Crystal & Space group & System & Functional & Remark & Result \\
\hline
Li$_3$AgMg$_2$C$_4$O$_{12}$ & P1 & - & PBEsol & - & mean distance from Li to its 3 nearest neighbours 1.978 Å \\
Ti2SiGe & Pmn21 & - & BLYP & - & volume 16 Å³ per atom \\
NiAs-type NiBi & P63/mmc & Sb substituting for Bi, 25% Sb & revTPSS & - & density of states within about 0.4 eV of the Fermi level 0.609 states/eV per atom \\
La2BiO2 & I4/mmm & (101) surface, 3.9 Å film & r²SCAN & - & density of states within about 0.2 eV of the Fermi level 0.401 states/eV per atom \\
SnGeO$_4$ & Cmmm & (100) facet, 13.1 Å slab & PET-OMAD-S (machine-learned potential) & - & surface energy 1.1 J/m² \\
TaSe$_2$ (tantalum(IV) selenide) & - & Cl-on-Se substitution (Cl$_{Se}$) in a sheet, 12.5% Cl substitution & LDA & - & density of states within about 0.4 eV of the Fermi level 0.492 states/eV per atom \\
Ru$_2$PtNi & P4mm & (110) facet, 5.7 Å slab & PBE & - & density of states within about 0.2 eV of the Fermi level 1.268 states/eV per atom \\
Sr$_4$PtAu$_3$As$_4$ & P6$_3$/mmc & neutral Sr self-interstitial (Sr$_{i}$), 24 atoms per supercell & LDA & doubtful & density of states within about 0.4 eV of the Fermi level 0.218 states/eV per atom \\
W$_2$Mo$_2$S$_7$Se & Pm & neutral W-on-Mo antisite (W$_{Mo}$) (next to 5 S and 1 Se), 24-atom supercell, referenced to the pure elements & optB86b-vdW & doubtful: it includes the strain energy of another functional's geometry & defect formation energy 0.3 eV \\
Ga$_4$AsP$_3$ & P-43m & - & SCAN & doubtful: the cell isn't fully relaxed & energy of formation -0.4 eV per atom \\
W2C & P-31m & Cl substituting for C (site 1 of 2), 1 in 9 & vdW-DF-C09 & - & density of states within about 0.4 eV of the Fermi level 0.551 states/eV per atom \\
In$_2$NP & P3m1 & (11-20) facet, 7.8 Å slab & LDA & - & ionization potential 5.5 eV \\